First-principles data

CaMnSi (space group #129) was studied in DFT-r2SCAN, where its calculated density equals 3.29 g/cc, its energy above the convex hull of competing phases equals -84 meV per atom and its cohesive energy per atom equals 3.85 eV/atom. Within DFT-r2SCAN, Zr5CuGe3 (space group #193) is found to have a calculated density of 7.29 g/cc, an energy above the convex hull of competing phases of 49 meV per atom, a cohesive energy per atom of 5.62 eV/atom and a density of states at the Fermi level of 0.67 per eV per atom. Li2YSi2 (space group #123) was studied in DFT-PBE, where its calculated density equals 2.86 g/cc, its cohesive energy per atom equals 3.74 eV/atom and its density of states at the Fermi level equals 0.46 per eV per atom. Within DFT-r2SCAN, KPdAlCl6 (space group #11) is found to have a calculated density of 2.17 g/cc, an energy above the convex hull of competing phases of 39 meV per atom and a cohesive energy per atom of 3.36 eV/atom. Within DFT-PBE, Ca3SbN (space group #221) is found to have a calculated density of 3.69 g/cc, an energy above the convex hull of competing phases of -208 meV per atom and a cohesive energy per atom of 3.84 eV/atom. Hg3AlCl4 (space group P-1) was studied in r2SCAN+D4, where its calculated density equals 5.87 g/cc and its energy above the convex hull of competing phases equals 2 meV per atom. KBaMn2O5 (space group #71) was studied in DFT-r2SCAN, where its calculated density equals 5.08 g/cc, its energy above the convex hull of competing phases equals 175 meV per atom and its cohesive energy per atom equals 4.79 eV/atom. Within DFT-r2SCAN, Ba3Sc4O9 (space group #148) is found to have a calculated density of 5.30 g/cc, an energy above the convex hull of competing phases of -15 meV per atom and a cohesive energy per atom of 6.51 eV/atom. Within r2SCAN+rVV10, thallium cadmium triiodide (TlCdI3) (space group #62) is found to have a calculated density of 6.44 g/cc, an energy above the convex hull of competing phases of 2 meV per atom and a cohesive energy per atom of 2.33 eV/atom. Within DFT-r2SCAN, ThCu2Ge2 (space group #139) is found to have a calculated density of 9.55 g/cc, an energy above the convex hull of competing phases of -48 meV per atom, a cohesive energy per atom of 4.81 eV/atom and a density of states at the Fermi level of 0.31 per eV per atom. Within DFT-r2SCAN, cobalt metal (Co) (space group #194) is found to have a calculated density of 9.15 g/cc, an energy above the convex hull of competing phases of 28 meV per atom, a cohesive energy per atom of 4.70 eV/atom and a density of states at the Fermi level of 0.78 per eV per atom. In the lab, Co (hcp, P63/mmc) shows a cohesive energy of 4.39 eV per atom. In the lab, Co (α, hcp, P63/mmc) shows a density of 8.9 g/cm³ (293 K). CaCd2P2 (space group #164) was studied in BEEF-vdW, where its calculated density equals 4.69 g/cc. When CaCd2P2 (P-3m1) is measured, the density is 4.87 g/cm³ (CaAl2Si2 type, X-ray density, X-ray diffraction).